Relaxed structures from a DFT study of Nb on Hf's site near the interface of monoclinic HfO2(001) on amorphous SiO2

They can include metastable forms and reference structures, such as a clean host or a free molecule. Learned potentials proposed many of the starting structures, and made any amorphous part.

A periodic cell (Hf99NbO356Si78, net moment 1 μB), relaxed in HSE06:
534
Lattice="11.5873 11.5557 0 -11.3424 11.5557 0 0 0 26.6217" pbc="T T T"
O -0.961 1.832 0.113
O 0.524 4.084 0.061
O 2.881 8.646 0.092
O -3.522 8.838 0.107
O 7.916 8.802 0.096
O -8.004 11.332 0.097
O 3.456 11.328 0.093
O -0.84 13.385 0.112
O 0.654 15.638 0.057
O 2.992 20.203 0.092
O 1.158 6.75 0.192
O 1.301 18.293 0.216
O -5.144 15.711 0.318
O 6.28 15.711 0.312
O -1.825 5.301 0.526
O 0.588 9.323 0.513
O -8.557 13.861 0.531
O 2.909 13.858 0.515
O -1.7 16.858 0.514
O 0.704 20.866 0.527
O -3.883 11.815 0.625
O 7.578 11.808 0.631
Hf -5.773 11.408 0.687
Hf 5.687 11.396 0.692
O -6.011 7.025 0.753
O 5.284 7.024 0.909
Hf 3.668 18.343 0.945
Nb 3.363 6.746 1.024
Hf -1.464 9.017 0.974
Hf -1.365 20.568 0.983
Hf 0.79 2.233 1.232
Hf 0.912 13.788 1.226
Hf -3.707 4.489 1.251
Hf -3.55 16.032 1.267
Hf -2.213 12.339 1.411
Hf 9.245 12.346 1.41
Hf -6.58 14.762 1.412
Hf 4.85 14.751 1.393
Hf 0.126 5.585 1.58
Hf -9.06 10.1 1.555
Hf 2.419 10.098 1.552
Hf 0.252 17.143 1.589
Hf 6.765 7.946 1.651
Hf -4.642 7.992 1.676
O 3.667 4.898 1.809
O -10.145 11.872 1.784
O 1.326 11.873 1.781
O -3.014 14.228 1.832
O 8.437 14.244 1.815
O 3.742 16.464 1.762
O -5.605 9.733 1.892
O 5.863 9.727 1.892
O -0.825 7.355 2.006
O -0.718 18.909 2.006
O -1.332 10.687 2.401
O 10.128 10.692 2.402
O -5.86 13.002 2.374
O 5.599 13.011 2.369
O 0.92 3.788 2.547
O -3.714 6.169 2.464
O 1.031 15.334 2.546
O -3.602 17.72 2.456
O -8.18 8.357 2.567
O 3.282 8.36 2.579
O -0.635 1.751 2.744
O 1.752 6.289 2.749
O -2.843 8.666 2.72
O 8.603 8.67 2.713
O -0.513 13.3 2.743
O -7.605 10.961 2.786
O 3.87 10.966 2.777
O -5.021 15.563 2.838
O 6.431 15.578 2.828
O 1.795 17.826 2.827
O -1.12 5.122 3.23
O -7.784 14.405 3.245
O 3.667 14.41 3.226
O -1.029 16.668 3.22
O 1.254 9.741 3.27
O -3.193 12.105 3.289
O 8.275 12.12 3.289
O 1.376 21.296 3.276
O -5.576 7.579 3.488
O 5.929 7.597 3.531
Hf 2.64 4.608 3.697
Hf -1.965 6.971 3.711
Hf -6.626 9.346 3.747
Hf 4.852 9.348 3.745
Hf -11.126 11.556 3.658
Hf 0.344 11.557 3.655
Hf -4.188 13.836 3.701
Hf 7.272 13.849 3.69
Hf 2.746 16.176 3.696
Hf -1.859 18.533 3.704
Hf -7.367 12.601 4.039
Hf 4.098 12.61 4.031
Hf 1.781 7.941 4.131
Hf -2.795 10.296 4.103
Hf 8.665 10.296 4.094
Hf 1.89 19.487 4.132
Hf -0.599 3.353 4.163
Hf -5.145 5.69 4.178
Hf -0.482 14.911 4.158
Hf -5.024 17.247 4.18
O -9.403 12.345 4.414
O 2.065 12.345 4.412
O -2.604 3.047 4.507
O 4.33 5.388 4.494
O -4.806 10.024 4.464
O 6.657 10.052 4.459
O -2.48 14.588 4.517
O 4.448 16.944 4.483
O -0.226 7.555 4.56
O -0.12 19.116 4.563
O -0.915 10.555 5.047
O 10.546 10.554 5.047
O -5.476 12.866 5.045
O 5.988 12.878 5.039
O 1.312 3.633 5.106
O -3.243 5.934 5.116
O 1.431 15.195 5.102
O -3.124 17.487 5.117
O -7.82 8.251 5.159
O 3.65 8.25 5.161
O -0.308 1.467 5.339
O 4.382 10.723 5.347
O -0.183 13.024 5.339
O 2.065 6.075 5.392
O -2.5 8.383 5.371
O -7.082 10.719 5.35
O -4.731 15.329 5.394
O 6.733 15.337 5.388
O 2.193 17.633 5.415
O -2.391 19.943 5.37
O 1.371 8.976 5.913
O -3.18 11.297 5.926
O 8.285 11.297 5.927
O -7.742 13.593 5.911
O 3.722 13.606 5.901
O 1.487 20.523 5.921
O -0.962 4.385 5.958
O -5.504 6.596 6.049
O -0.841 15.942 5.955
O 5.96 6.581 6.064
Hf 1.598 1.737 6.287
Hf -2.979 4.057 6.347
Hf -0.603 8.621 6.339
Hf -5.178 10.96 6.298
Hf 6.288 10.966 6.296
Hf 1.722 13.295 6.284
Hf -2.857 15.611 6.35
Hf -0.489 20.176 6.34
Hf 3.931 6.358 6.375
Hf 4.055 17.914 6.376
Hf -8.357 9.654 6.746
Hf 3.115 9.659 6.745
Hf -1.434 11.975 6.712
Hf 10.028 11.973 6.712
Hf -6.021 14.307 6.723
Hf 5.444 14.31 6.718
Hf 0.778 5.065 6.787
Hf -3.76 7.349 6.792
Hf 0.898 16.622 6.788
Hf -3.642 18.904 6.791
O -9.327 11.442 7.042
O 2.142 11.447 7.042
O 4.364 4.53 7.142
O -4.743 9.124 7.106
O 6.714 9.123 7.099
O -2.368 13.792 7.137
O 9.095 13.792 7.132
O 4.493 16.091 7.143
O -0.143 6.857 7.233
O -0.026 18.412 7.235
O -0.582 10.277 7.642
O -0.462 21.833 7.644
O 1.654 3.355 7.715
O -5.132 12.603 7.663
O 6.333 12.608 7.66
O 1.775 14.911 7.712
O -2.89 5.656 7.769
O -7.461 7.958 7.766
O 4.004 7.959 7.767
O -2.769 17.211 7.769
O 0.108 1.289 7.95
O -6.676 10.517 7.932
O 4.789 10.52 7.931
O 0.23 12.844 7.949
O 2.451 5.918 8.031
O -2.105 8.191 8.031
O -4.317 15.179 7.997
O 7.148 15.181 7.993
O 2.574 17.472 8.039
O -1.986 19.748 8.031
O 2.011 9.301 8.503
O -2.512 11.636 8.518
O 8.953 11.638 8.52
O -7.056 13.988 8.545
O 4.404 13.987 8.536
O 2.134 20.856 8.508
O -0.305 4.708 8.616
O -0.186 16.262 8.617
O -4.795 7.034 8.678
O 6.673 7.037 8.684
Hf -5.794 8.805 8.94
Hf 5.671 8.806 8.939
Hf -10.374 11.112 8.875
Hf 1.092 11.112 8.874
Hf -3.429 13.425 8.904
Hf 8.037 13.427 8.902
Hf 3.325 4.207 8.973
Hf 3.448 15.763 8.972
Hf -1.229 6.511 9.066
Hf -1.109 18.067 9.066
Hf -6.638 12.15 9.288
Hf 4.827 12.154 9.285
Hf 0.162 2.893 9.375
Hf -4.363 5.206 9.436
Hf -2.085 9.83 9.358
Hf 9.38 9.831 9.358
Hf 0.282 14.449 9.373
Hf -4.24 16.762 9.436
Hf 2.493 7.555 9.452
Hf 2.615 19.108 9.454
O -4.071 9.536 9.73
O 7.393 9.54 9.727
O -8.634 11.814 9.666
O 2.831 11.813 9.665
O -1.825 2.439 9.869
O 0.531 7.103 9.92
O -1.703 13.991 9.872
O 5.22 16.447 9.862
O -6.246 16.451 9.86
O 0.652 18.657 9.922
O -0.207 10.134 10.2
O -0.085 21.689 10.201
O 2.023 3.18 10.308
O -4.753 12.398 10.257
O 6.711 12.4 10.254
O 2.143 14.736 10.304
O -2.5 5.377 10.395
O -7.037 7.737 10.39
O 4.428 7.738 10.389
O -2.378 16.93 10.394
O 0.468 0.992 10.548
O -6.324 10.227 10.513
O 5.141 10.229 10.512
O 0.59 12.547 10.547
O -4.004 14.846 10.533
O 7.463 14.847 10.531
O 2.834 5.602 10.632
O 2.958 17.156 10.634
O -1.768 7.912 10.729
O -1.648 19.468 10.729
O 2.113 8.833 11.103
O 8.972 10.95 11.137
O -2.493 10.95 11.137
O -7.023 13.172 11.072
O 4.442 13.179 11.065
O 2.235 20.386 11.107
O -0.21 3.87 11.253
O -0.09 15.424 11.252
O -4.748 6.118 11.514
Hf -9.02 12.765 11.528
Hf 2.445 12.766 11.524
O -4.626 17.674 11.518
Hf -2.245 3.626 11.585
Hf 4.711 5.924 11.624
Hf -4.401 10.457 11.604
Hf 7.063 10.459 11.602
Hf -2.125 15.18 11.586
Hf 4.834 17.478 11.625
Hf 0.116 8.249 11.709
Hf 0.238 19.803 11.709
Hf -0.708 11.533 11.83
Hf 10.757 11.531 11.831
Hf -5.212 13.754 11.796
Hf 6.253 13.756 11.793
Hf -7.611 9.464 11.899
Hf 3.854 9.467 11.896
Hf 1.556 4.592 12.031
Hf 1.676 16.147 12.028
O -8.445 11.136 12.343
O 3.021 11.14 12.342
Hf -3.054 7.029 12.387
O -3.94 8.758 12.375
O 7.522 8.758 12.374
Hf -2.932 18.587 12.389
O -6.333 15.412 12.487
O 5.133 15.415 12.489
O 1.462 6.872 12.571
O 1.585 18.422 12.57
O -0.447 9.836 12.707
O -0.327 21.389 12.707
O 2.543 2.89 12.85
O -1.708 13.203 12.798
O 9.758 13.204 12.796
O 2.664 14.446 12.843
O -4.139 12.226 12.88
O 7.327 12.228 12.876
O -7.461 7.703 12.997
O 4.005 7.708 12.995
O -3.728 14.625 13.042
O 7.738 14.626 13.039
O -2.116 4.943 13.085
O -6.01 10.508 13.086
O 5.455 10.51 13.085
O -1.996 16.5 13.083
O -0.983 7.07 13.178
O -10.653 12.204 13.154
O 0.811 12.207 13.153
O -0.858 18.623 13.176
O 3.287 5.391 13.266
O 3.409 16.941 13.269
Si -7.344 14.665 13.544
Si 4.118 14.666 13.54
Si 2.716 6.882 13.585
O -6.564 13.157 13.605
O 4.902 13.16 13.595
Si -3.095 13.258 13.646
Si 8.37 13.26 13.643
O 0.593 16.33 13.649
Si 2.838 18.432 13.587
O 0.471 4.778 13.651
Si -0.88 5.58 13.936
Si -0.757 17.133 13.933
Si -6.311 11.607 14.236
Si 5.152 11.613 14.231
O 1.602 9.822 14.267
O 1.721 21.37 14.267
O -3.406 6.922 14.363
O -3.271 18.486 14.368
Si -10.644 11.273 14.465
Si 0.82 11.278 14.466
O 2.305 7.406 15.061
O -0.685 11.011 15.058
O 10.781 11.01 15.059
O -7.544 11.052 15.075
O 3.917 11.068 15.073
O -7.437 15.09 15.053
O 4.014 15.07 15.054
O 2.422 18.953 15.062
O -3.149 13.235 15.269
O 8.318 13.238 15.266
O -5.208 11.802 15.386
O 6.255 11.812 15.381
O -1.057 5.378 15.536
Si 1.617 8.799 15.535
O -0.937 16.926 15.531
Si 1.733 20.345 15.534
O -2.495 9.089 15.556
O 8.961 9.102 15.572
O -9.836 11.95 15.717
O 1.624 11.958 15.719
Si -3.249 7.653 15.772
Si -3.116 19.209 15.781
O 0.074 8.644 15.961
Si -1.113 9.762 16.01
O 0.188 20.193 15.958
Si -0.99 21.32 16.014
Si -4.455 12.938 16.235
Si 7.009 12.947 16.23
Si -8.571 11.115 16.302
Si 2.894 11.129 16.302
O 6.773 7.845 16.435
O -4.703 7.876 16.418
O -5.35 14.288 16.443
O 6.121 14.301 16.433
Si -6.74 15.133 16.495
Si 4.726 15.142 16.487
O -9.011 9.586 16.676
O 2.46 9.598 16.676
O 4.778 5.147 16.811
O 4.888 16.718 16.776
O -2.462 6.864 16.978
O -2.309 18.433 16.982
Si -1.226 5.835 17.074
Si -1.086 17.387 17.068
O -1.242 10.312 17.506
O 10.243 10.317 17.511
O -7.828 14.508 17.499
O 3.654 14.526 17.513
O 0.123 6.569 17.581
O 4.562 7.71 17.641
O -7.944 11.865 17.572
O 3.522 11.882 17.57
O 0.279 18.099 17.564
O -6.893 7.707 17.666
O -4.136 12.329 17.696
O 7.323 12.335 17.691
Si -5.386 8.318 17.794
Si 6.068 8.32 17.788
Si 4.18 6.156 17.932
O -5.158 9.904 17.901
O 6.305 9.906 17.865
Si 4.32 17.703 17.934
O 2.597 6.002 18.093
O 2.743 17.546 18.14
O -1.454 4.665 18.215
O -1.325 16.217 18.205
Si -8.28 13.238 18.368
Si 3.195 13.253 18.373
O 1.49 1.701 18.696
Si -4.433 11.09 18.725
Si 7.025 11.085 18.706
O 1.622 13.281 18.698
Si 1.187 6.368 18.768
Si 1.317 17.916 18.778
Si -1.402 10.586 19.072
Si 10.057 10.583 19.076
O -4.808 7.686 19.184
O 6.614 7.715 19.203
O 4.918 5.698 19.291
O 5.101 17.21 19.257
O -2.996 10.697 19.379
O 8.459 10.686 19.362
O -0.597 11.932 19.433
O 10.85 11.93 19.455
O 1.327 7.712 19.632
O 1.436 19.269 19.631
Si -0.757 4.374 19.683
O 0.651 5.174 19.715
O -7.379 13.286 19.689
O 4.096 13.29 19.695
Si -0.643 15.928 19.679
O 0.761 16.733 19.727
Si 0.506 13.026 19.847
Si 0.377 1.463 19.852
O -0.713 9.39 19.923
O -5.503 11.417 19.886
O 5.947 11.395 19.864
O -0.604 20.941 19.932
O -0.449 2.831 19.995
O -0.332 14.386 19.999
Si -5.323 6.428 20.054
Si 6.099 6.458 20.075
O -4.086 5.447 20.324
O -4.006 17.025 20.319
Si 0.73 8.918 20.496
O -9.654 10.12 20.457
O 1.824 10.121 20.453
Si 0.84 20.47 20.502
Si 4.942 12.347 20.684
Si -6.535 12.355 20.69
O -1.672 4.863 20.927
O -1.583 16.415 20.903
O -10.164 12.552 21.201
O 1.306 12.553 21.195
O -6.003 6.824 21.48
O 5.441 6.848 21.514
O -7.671 11.544 21.55
O -5.549 13.302 21.532
O 5.958 13.274 21.515
Si -3.043 16.583 21.536
Si -3.138 5.011 21.554
Si -9.274 11.233 21.585
Si 2.199 11.237 21.58
O 3.802 11.548 21.551
O 0.554 8.479 22.049
O -6.17 15.78 22.021
O 5.354 15.754 21.994
O -3.633 15.176 22.14
O 0.67 20.03 22.055
O 7.875 15.148 22.15
Si -5.131 14.588 22.385
Si 6.374 14.556 22.377
Si 5.022 5.73 22.606
Si 5.157 17.259 22.566
O -3.171 6.19 22.688
O -3.049 17.768 22.664
O -9.753 10.604 23.021
O 1.716 10.611 23.016
O 3.665 17.378 23.106
O 3.555 5.897 23.204
Si 0.749 9.336 23.404
Si 0.865 20.886 23.412
O -5.465 5.847 23.854
O -0.687 9.812 23.947
O 6.188 14.026 23.905
O -5.294 14.064 23.916
O -5.318 17.392 23.867
O -0.571 21.368 23.949
Si -4.069 6.611 23.987
Si -3.933 18.181 23.972
O 7.108 8.183 24.232
O -4.343 8.173 24.252
O -1.203 12.252 24.337
O 10.264 12.251 24.345
O -0.207 2.976 24.423
O 1.719 4.692 24.398
O -0.113 14.539 24.425
O 1.839 16.209 24.364
O -3.182 10.412 24.495
O 8.28 10.412 24.501
Si 3.219 5.195 24.63
O 1.341 8.418 24.594
O -7.811 13.02 24.607
O 3.659 12.989 24.592
Si 3.343 16.722 24.56
O 1.45 19.968 24.604
O -0.758 5.488 24.759
Si -1.655 10.763 24.801
Si 9.807 10.761 24.807
O -0.612 17.062 24.758
Si -6.532 14.011 24.928
Si 4.938 13.984 24.905
O 4.275 15.444 24.931
O -7.192 15.476 24.99
Si 0.332 4.354 25.075
Si 0.46 15.908 25.07
Si -0.36 1.606 25.218
Si -0.245 13.165 25.214
O -3.316 6.028 25.301
Si -4.187 9.416 25.296
Si 7.27 9.413 25.291
O -3.173 17.609 25.282
O -5.515 10.201 25.72
O 5.944 10.201 25.718
O -10.203 12.631 25.69
O 1.259 12.637 25.678
O 3.565 17.768 25.71
Si -1.779 6.211 25.775
O 3.426 6.212 25.825
Si -1.641 17.778 25.77
O -1.321 7.716 26.009
Si -8.568 12.662 25.997
Si 2.895 12.655 25.983
O -1.184 19.282 26.011
Si 1.382 8.239 26.192
Si 1.489 19.776 26.202
O -1.492 10.758 26.418
O 9.965 10.754 26.424
O -6.123 13.394 26.386
O 5.336 13.384 26.376
